Formula  Space group  Case  Functional  Remark  Substitution energy [eV]
S8 Ta1 W3  Imm2, no. 44  As_S defect (site 4 of 4), on 1 of 16 sublattice sites  PET-OMat-S (machine-learned potential)  doubtful: it includes the strain energy of another functional's geometry  2.11
VNi  P4/nmm  Co substituting for Ni, 1 in 16  r2SCAN+rVV10  -  0.31